DFT results

We ran DFT-PBEsol on RbBe2BO3F2 [R32] (at the lattice parameters of KBe2BO3F2) and found that its mean distance to the nearest neighbour is 1.595 Å and its mean distance from the Rb site to its 6 nearest neighbours is 2.765 Å.